[DFT-HSE06] tetragonal rutile SnO₂, vacancy-antimony pair (Va_Sn–Sb_Sn), charge -2, spin 1/2, about C1 symmetry, nucleus: Sb with 6 O at 1.88 to 2.07 Å, part of the defect, 5.11 Å from the atom with the most spin (remark: not fully relaxed; the isotropic part lacks core polarization): A(¹²¹Sb) principal value (smallest in magnitude) = -0.51 MHz, ¹²¹Sb principal hyperfine coupling constant of intermediate magnitude = -0.93 MHz, ¹²¹Sb principal hyperfine coupling constant of largest magnitude = -1.00 MHz